With DFT-PBEsol, we obtain for Ba2MnZnO2SeS (P3m1, no. 156) (at the lattice parameters of Sr2MnZnO2SeS) a largest single-site spin moment (m_max) of 4.137 Bohr magnetons.
With r2SCAN+D3(BJ), we obtain for C6H14Cl4CoSb2 (P2_1/c, no. 14) a largest single-site spin moment (m_max) of 2.541 Bohr magnetons.
Calculations on In2PbMnCl6 (R-3, no. 148) with DFT-HSE06 yield a largest single-site spin moment (m_max) of 4.560 Bohr magnetons.
With revTPSS, we obtain for Cs2IrBr5 (P4/mmm, no. 123) (remark: doubtful) a largest single-site spin moment (m_max) of 0.012 Bohr magnetons.
Calculations on C8H32B6CrO2 (P2_1/c, no. 14) (P = 3 GPa) with optB88-vdW (remark: not the ground state; doubtful: the run may have ended in a false, metastable or unconverged electronic or spin state) yield a largest single-site spin moment (m_max) of 1.798 Bohr magnetons.
Calculations on BaMnZnF6 (P312, no. 149) with B3LYP yield a largest single-site spin moment (m_max) of 4.617 Bohr magnetons.
With MS-PBEl, we obtain for BaTi2GaO6 (Cm, no. 8) a largest single-site spin moment (m_max) of 0.776 Bohr magnetons.
Calculations on MnBi2O6 (P-31m, no. 162) with DFT-HSE06 (remark: not the ground state) yield a largest single-site spin moment (m_max) of 3.240 Bohr magnetons.
With mBJ, we obtain for CdMnSe2 (Cm, no. 8) ((001) plane strained biaxially by +1.6%, remaining dimensions unchanged) a largest single-site spin moment (m_max) of 4.267 Bohr magnetons.
With DFT (LDA), we obtain for C14H16Cu2N8S4 (P-1, no. 2) (P = 1 GPa) a largest single-site spin moment (m_max) of 0.412 Bohr magnetons.
Calculations on MnCrF5 (C2/c, no. 15) with DFT-r2SCAN yield a largest single-site spin moment (m_max) of 4.598 Bohr magnetons.
Calculations on BiVH6 (R-3, no. 148) with TASK yield a largest single-site spin moment (m_max) of 1.965 Bohr magnetons.